First-principles data

ErTeBr (Pmmn), at the lattice parameters of ErSeBr by TASK => total magnetic moment per atom 0.97 μB per atom
Sc2MnNi3 intermetallic (Cmmm), uniaxial strain ∥ [001]: +1.6% by PBEsol+DMFT => highest long-lived on-site d-electron moment in the paramagnetic (PM) phase 3.394 Bohr magnetons, max. d-shell μ_inst 3.565 Bohr magnetons
magnesium zirconium titanium oxide Mg2ZrTiO6 (R3), -1.2% biaxial strain parallel to (11-20) by r2SCAN meta-GGA => energy difference ΔE with respect to the unstrained lattice 3.336 meV atom⁻¹, mean biaxial stress (tension positive) -3.876 GPa
RuIrCu2Al2 (Fmm2) by r2SCAN+rVV10 => average volume per atom 13.4 Å3/atom